Computed values

compound, space group, system, functional, result
intermetallic BaY, "P-6m2, hexagonal", -, GAM, product of resistivity and electron mean free path in the ab plane 18.93 10⁻¹⁶ Ω m²; ρλ along the c-axis 17.86 10⁻¹⁶ Ω m²
intermetallic NbNi3, "Pm-3n, cubic", -, r2SCAN-L, calculated energy gap 0.00 eV
intermetallic Gd2Ru3Pt, "R-3m, rhombohedral", -, SevenNet-0 (machine-learned potential), bulk modulus B_0 171 GPa
Be2SnGeP2As2, C2, -, r²SCAN, cell volume per atom 19.8 Å³/atom
Ga2S2Te, "Cc, monoclinic", "ε_[100] = -1.5%, uniaxial", PET-MAD-S 1.6 (machine-learned potential), cell volume per atom 25.6 Å³/atom
SrAuZn, Imma, -, r²SCAN, electron-phonon mass enhancement parameter λ 0.951; conduction-electron mean free path at room temperature 3.178 nm
Al2InNP2, "P3m1, trigonal", -, r²SCAN, hole effective mass m_h* harmonically averaged over directions 0.304 m0
Ga3InP2Sb2, "Pm, monoclinic", "ε_[100] = -3%, uniaxial", r²SCAN, a-axis lattice constant 6.603 Å; b-axis lattice constant 4.151 Å; lattice parameter c 7.333 Å; ρ_calc 5.201 g/cm^3; mean NN distance 2.456 Å; shortest P nearest-neighbour distance 2.384 Å